| Compound | Space group | Case | Functional | Remark | Volume change per C atom (from the pure host) [Å³] |
|---|---|---|---|---|---|
| InP | F-43m | ordered alloy with C substituting for 1 of 8 In atoms, neutral In7CP8 supercell, space group R3m | r²SCAN | good to about 1 Å³ | -20.5 |